Computed values

* amorphous zirconium silicon aluminum oxide (Zr0.53Si0.3Al0.17O1.915): r2SCAN with HSE06's shift (remark: a learned potential made the glass) calculated Tauc gap 5.43 eV, refractive index at 633 nm 1.909